First-principles data

As₄Se₃ (Pnma, No. 62); r²SCAN+D4; calculated density: 4.41 g cm⁻³; formation energy with respect to competing phases: 15 meV atom⁻¹
Ca₃UO₆ (R-3, No. 148), (11-20) slab; r²SCAN; surface energy σ: 1.03 J/m2
Sr₃Ga₂O₆ (R-3, No. 148); r²SCANh, of the electrons alone, at long wavelengths; Δn: 0.015; RI: 1.759
Co₆Al₅Si (Cmmm, No. 65); r²SCAN; K_0: 193 GPa
schafarzikite-type NiSb₂O₄; r²SCAN; lowest optical phonon frequency: 52 cm^-1
Mg₄MnSe₅ (I-4, No. 82); r²SCAN+rVV10 (remark: the magnetic order is undecided); net magnetization: 0.00 Bohr magnetons per atom
GeW₂O₈ (P2/c, No. 13), temperature: 300; Boltzmann equation in PET-MAD, on a structure that the potential relaxed and DFT didn't; average lattice thermal conductivity at room temperature from the Boltzmann transport equation with a machine-learned potential: 8.70 W/(m·K); lattice contribution to the thermal conductivity at room temperature, maximum over all directions (Boltzmann transport, machine-learnt potential): 10.00 W/(m·K); lowest principal lattice thermal conductivity (LTC) at room temperature from a phonon BTE calculation with a machine learning potential (MLP): 7.48 W/(m·K); MLIP-based Boltzmann-transport lattice thermal conductivity anisotropy (highest/lowest direction) at room temperature: 1.34; average lattice thermal conductivity without isotope scattering at room temperature from the Boltzmann transport equation with a machine-learned interatomic potential: 8.76 W/(m·K); avg. phonon linewidth/frequency (300 K, BTE, ML potential): 1.39 %
P₂H (C2/m, No. 12); r²SCAN+rVV10; G: 15 GPa; tensile modulus: 37 GPa
InIrO₄ (P2₁/c, No. 14); r²SCAN; atomic volume: 11.8 A^3/atom
Ge3Si (P-4m2); r²SCANh; static dielectric constant: 13.6
Sc₅Ag₂Si₈ (Imm2, No. 44); Meep, on r²SCAN; wire-grid polarisation extinction ratio for 248 nm light: 27.4 dB; wire-grid transmission for the passed polarisation at 248 nm: 48 %
cubic K₂MnF₆; r²SCAN; atomic volume: 14.9 A^3/atom
Sr₂MnRuO₆ (I4/m, No. 87), double counting: fixed, bands: pbesol, kelvin: 300; PBEsol+DMFT at 300 K with a fixed double counting; relative change in resistivity for a tenfold reduction in the assumed scattering rate: 6 %; paramagnetic-state power factor at room temperature from dynamical mean-field theory: 0.9 μW/(cm K²); κ_e(300 K) from paramagnetic DMFT: 1.7 W/(m·K)
Y₃NiSn₃ (C2/m, No. 12); r²SCAN; net magnetization: 0.00 Bohr magnetons per atom
MgCdO₂ (Pna2₁, No. 33); r²SCAN; calculated bandgap: 1.90 eV
Ir₂Ge₃ (R-3c, No. 167), (01-12) slab; r²SCAN; surface energy σ: 1.10 J/m2
ZnMnTeO₆ (P-31c, No. 163); r²SCAN+U (remark: without scattering by spins); a-axis lattice thermal conductivity κ_lat at room temperature (r2SCAN+U, phonon BTE): 10.06 W/(m·K); b-axis κ_L at room temperature from the phonon BTE with r2SCAN+U: 10.06 W/(m·K); lattice thermal conductivity along the c axis at room temperature (BTE, r2SCAN+U): 4.94 W/(m·K); maximum directional κ_L at room temperature from the r2SCAN+U phonon Boltzmann transport equation: 10.06 W/(m·K); orientation-averaged κ_ph at room temperature with all elements monoisotopic (Boltzmann transport, r2SCAN with a Hubbard U correction): 8.47 W/(m·K)
Y2Ni7 (R-3m); r²SCAN, at 300 K with vibrations; r2SCAN volume at room temperature including vibrational effects: 13.97 A^3/atom
Ga₂GeO₅ (P2₁/c, No. 14); r²SCAN+rVV10; atomic volume: 12.1 A^3/atom
Sc₂ZrN₃ (Immm, No. 71); isotropic Eliashberg theory in r²SCAN; isotropic Eliashberg T_c: 0.2 K
HfMnSi (Pnma), (210) surface; r²SCAN; workfunction: 4.43 eV
Ba₅Ga₆O₁₄ (Cmc2₁, No. 36); HSE; calculated bandgap: 4.62 eV
Rb₂CuTaTe₄ (Fddd, No. 70); Boltzmann equation in r²SCAN+rVV10; proportion of κ_L due to wave-like phonon tunnelling at room temperature (Boltzmann equation, r2SCAN): 21.61 %; anisotropy factor κ_lat(max)/κ_lat(min) at room temperature from the BTE with the r2SCAN meta-GGA: 2.84; smallest eigenvalue of the κ_L tensor at room temperature (r2SCAN-BTE): 0.25 W/(m·K); mean fractional phonon linewidth at room temperature from r²SCAN Boltzmann transport calculations: 5.24 %; κ_l,avg (300 K, phonon BTE, r2SCAN): 0.47 W/(m·K)
Fe₃NiH (Pm-3m, No. 221); r²SCAN, with independent particles; imaginary refractive index k of the film at 193 nm: 1.31; real part of the film's complex refractive index at 193 nm: 1.23
PtCuGa₄ (P4/mmm, No. 123); r²SCAN; formation energy: -0.36 eV per atom
LaPN₂ (C2/c, No. 15); HSE; atomic volume: 17.4 A^3/atom
MgHf₃N₄ (Pm-3m, No. 221), wavelength: 633, thickness: 10; PBEsol, for the best-conducting or the mean polarisation; first plasmon energy E_p (best-conducting or mean polarisation): 2.53 eV
BiNb2O6F (Imma); r²SCAN; atomic volume: 14.3 A^3/atom
MgPdIn4 (I4/mcm); r²SCAN; formation energy: -0.31 eV per atom
stillwellite-type SrBPO₅; r²SCAN; net magnetization: 0.00 Bohr magnetons per atom
La3InTe6 (P-1); r²SCAN+rVV10; net magnetization: 0.00 Bohr magnetons per atom
Y₄Bi₃ (I-43d, No. 220); r²SCAN+rVV10; G: 31 GPa; tensile modulus: 80 GPa